DFT results

Compound, Case, Functional, Isotropic hyperfine parameter A_iso of ¹⁴N [MHz], Nitrogen-14 anisotropic hyperfine parameter (A∥ − a)/2 [MHz], Quadrupolar coupling constant CQ for nitrogen-14 [MHz], Asymmetry parameter of the electric-field-gradient (EFG) tensor, Voronoi spin population of the atom [electrons], Ns↑ − Ns↓ in the atom's PAW sphere [electrons]
wurtzite AlN, "Ga_Al-V_N, charge +2, spin 1/2, about Cs symmetry, nucleus: N with 3 Al at 1.88 to 1.91 Å and 1 Ga at 1.90 Å, 1.9 Å from the atom with the most spin", hybrid DFT (HSE06), 5.58, 2.51, 1.49, 0.18, 0.046, 0.002